Crystal & Space group & System & Method & Result \\
\hline
Mg4TeSe3 & Pm-3m & +1% biaxial strain in the (111) plane & PBEsol+D3(BJ)-ATM & energy relative to the unstrained cell 1.692 meV/atom; mean in-plane stress, positive in tension 1.272 GPa \\
TlMgBiBr6 & P312 & - & PET-OMat-S (machine-learned potential) & formation energy -1.18 eV per atom \\
WPt2Co & Cmmm & - & SevenNet-l3i5 (machine-learned potential) & volume 14.3 Å³ per atom \\
CaRhO6Br & P312 & - & r2SCAN & lowest optical phonon at the zone centre (negative if imaginary) 186.1 cm⁻¹ \\
Mg2TiO4 & Pbam & - & SCAN0 & theoretical smallest direct gap 5.348 eV \\
TiPt2In & P4/mmm & on the lattice of ScPt2In & HSE06 & density of states within about 0.2 eV of the Fermi level 0.516 states/eV per atom; mean Fermi velocity 4.412 10⁵ m/s \\
CsPS2 & R-3m & - & MACE-MPA-0 (machine-learned potential) & lowest optical phonon at the zone centre (negative if imaginary) -172.8 cm⁻¹ \\
ordered NbMoS0.5Se3.5 & P3m1 & - & r²SCAN+rVV10 & volume 21.1 Å³ per atom \\
SrCaAlTaO6 & F-43m & - & r2SCAN & volume 11.5 Å³ per atom \\
CsFeF6 & R-3m & - & r2SCAN & lowest optical phonon at the zone centre (negative if imaginary) -36.65 cm⁻¹ \\
KPbIrH6 & F-43m & - & PBEsol & elastic constant C11 63.29 GPa; elastic constant C12 27.41 GPa; elastic constant C44 -4.50 GPa \\
TcNiPdSe6 & P312 & - & HSE06 & theoretical band gap 0.00 eV \\
Ti3ZnC2 MAX phase & - & - & HSE06 & theoretical band gap 0.00 eV \\
V4Cr & I4/m & - & SevenNet-l3i5 (machine-learned potential) & lowest optical phonon at the zone centre (negative if imaginary) 122.6 cm⁻¹ \\
Ti4N & Cmmm & - & SCAN+rVV10 & volume 14.5 Å³ per atom \\
In3RhGa2 & Immm & - & MACE-MPA-0 (machine-learned potential) & formation energy -0.17 eV per atom \\